{"formula": "As_Ge substitutional defect with 3 Ti, 2 Ge and 1 Si neighbours in the a-Ti0.33(Si,Ge)0.67 contact layer on Si0.5Ge0.5 (site 5 of sample 4)", "xc": "PET-MAD (a learned potential, unrelaxed)", "segregation energy from the bulk [eV]": -0.611}
{"formula": "substitutional As on Si site 7 of plane 5, with 4 Si nearest neighbors, in wide sample 1 of an amorphous Ti0.50Si0.50 contact to Si", "xc": "r2SCAN", "volume added by the dopant [Å³]": -0.787, "energy left once the dopant is taken out [eV]": -0.00032, "volume change left once the dopant is taken out, in size [Å³]": 0.090}
{"formula": "Sb_Si in the film at the a-Ti0.50Si0.50/Si interface (sample 21, site 1, neighbors: 1 Ti, 4 Si)", "xc": "PET-MAD (a learned potential, unrelaxed)", "segregation energy from the bulk [eV]": -0.151}
{"formula": "a (10-15) grain boundary in Ru with C in hole 3 and O for its roomy atom and S for its tight atom", "xc": "PET-MAD (a learned potential)", "segregation energy per defect [eV]": -1.21, "boundary energy [J/m²]": -0.0714, "excess volume [Å]": 1.07}
{"formula": "(10-11) grain boundary in Ru with interstitial S at site 1 and substitutional S at the tight site", "xc": "PET-MAD (a learned potential)", "segregation energy per defect [eV]": -0.394, "boundary energy [J/m²]": -0.56, "excess volume [Å]": 2.26}
{"formula": "substitutional phosphorus impurity at the amorphous-Ti0.50Si0.50-on-Si contact (sample 7, atomic plane 1, Si site 3, first shell of 4 Ti and 2 Si)", "xc": "HSE06 + SOC", "segregation energy from the bulk [eV]": -1.42, "shift of the electron barrier [eV]": -0.0613}
{"formula": "Σ5(310) grain boundary in tungsten with chlorine segregated to interstitial site 1", "xc": "PET-MAD (a learned potential)", "segregation energy per defect [eV]": -3.49, "boundary energy [J/m²]": -1.36, "excess volume [Å]": 1.10}
{"formula": "oxygen adsorbed on a single atomic layer of nickel on copper (111)", "xc": "PET-MAD (a learned potential)", "O adsorption energy at 1/4 ML [eV]": -3.90, "O adsorption energy from 1/4 to 1/2 ML [eV]": -2.92, "O adsorption energy from 1/2 to 1 ML [eV]": -1.24, "upright O vibration at 1/4 ML [cm⁻¹]": 513}
{"formula": "Te hopping along Si³⁺-Si³⁺-SiH2(for O) at a Si(110)/SiO2 interface, model H (entry 10: Si-Si 2.32 Å, Si-O-Si 122°)", "xc": "PET-MAD (a learned potential)", "energy change in the hop [eV]": -0.868, "migration barrier [eV]": 2.12}
{"formula": "oxygen on the (0001) face of ruthenium after a 30-langmuir dose of O2 at 400 K", "xc": "the mean of r2SCAN and BEEF-vdW", "adsorption energy of the last O atoms [eV]": -1.92, "mean O adsorption energy [eV]": -2.39}
{"formula": "substitutional Ga on Si site 4 of plane 3, with 4 Si nearest neighbors, in sample 2 of an amorphous Ti0.33Si0.67 contact to Si", "xc": "r2SCAN", "volume added by the dopant [Å³]": -2.25, "energy left once the dopant is taken out [eV]": -9e-05, "volume change left once the dopant is taken out, in size [Å³]": 0.40}
{"formula": "substitutional P on Si site 1 of plane 4, with 4 Si nearest neighbors, in sample 2 of an amorphous Co0.50Si0.50 contact to Si", "xc": "a tunnelling model on HSE06 (our DFT code, unrelaxed)", "log10 of the contact resistivity in Ω cm²": -9.42}
{"formula": "oxygen adsorbed on a single atomic layer of nickel on cobalt (0001) subjected to +4% strain", "xc": "PET-MAD (a learned potential)", "O adsorption energy at 1/4 ML [eV]": -3.65, "O adsorption energy from 1/4 to 1/2 ML [eV]": -2.82, "O adsorption energy from 1/2 to 1 ML [eV]": -1.20, "upright O vibration at 1/4 ML [cm⁻¹]": 512}
{"formula": "substitutional boron impurity at the a-Ti0.50(Si,Ge)0.50-on-Si0.5Ge0.5 contact (sample 14, atomic plane 4, Si site 1, first shell of 2 Ge and 2 Si)", "xc": "PET-MAD (a learned potential, unrelaxed)", "segregation energy from the bulk [eV]": -0.0387}
{"formula": "substitutional In on Si site 4 of plane 2, with 4 Si nearest neighbors, in sample 3 of an amorphous Ti0.33Si0.67 contact to Si", "xc": "a tunnelling model on r2SCAN (VASP, relaxed)", "log10 of the contact resistivity in Ω cm²": -9.27}
{"formula": "oxygen adsorbed on a single atomic layer of beryllium on ruthenium (0001)", "xc": "PET-MAD (a learned potential)", "O adsorption energy at 1/4 ML [eV]": -6.20, "O adsorption energy from 1/4 to 1/2 ML [eV]": -6.53, "O adsorption energy from 1/2 to 1 ML [eV]": -6.89, "upright O vibration at 1/4 ML [cm⁻¹]": 371}